First-principles data

crystal  space group  system  theory  result
Cu₇Ir₃  Cm, #8  -  vdW-DF-C09  density of states within about 0.2 eV of the Fermi level 0.703 states/eV per atom
Ti3Sn  Pm-3m  -1.2% biaxial strain in the (110) plane  rev-vdW-DF2  density of states within about 0.2 eV of the Fermi level 1.493 states/eV per atom; energy relative to the unstrained cell 4.148 meV/atom; mean in-plane stress, positive in tension -2.858 GPa
NiSi₂Ti  Pmn2₁, #31  -  HISS+SOC  density of states within about 0.2 eV of the Fermi level 0.182 states/eV per atom
MoPd₃  R-3m, #166  -  HSE06  density of states within about 0.2 eV of the Fermi level 0.790 states/eV per atom; mean Fermi velocity 4.896 10⁵ m/s
HfTi5C4  P3m1  at 16 GPa  PBEsol  density of states within about 0.2 eV of the Fermi level 0.303 states/eV per atom
AsIrZr  P4/nmm, #129  -  HSE06  density of states within about 0.2 eV of the Fermi level 0.337 states/eV per atom
AsCoNi  F-43m, #216  -  r2SCAN  density of states within about 0.2 eV of the Fermi level 0.745 states/eV per atom; mean Fermi velocity 3.145 10⁵ m/s; energy relative to the P-62m structure -28.26 meV/atom
CsMoO₆Se  P312, #149  constrained to the CsMoTeO₆ lattice  SCAN  density of states within about 0.2 eV of the Fermi level 0.169 states/eV per atom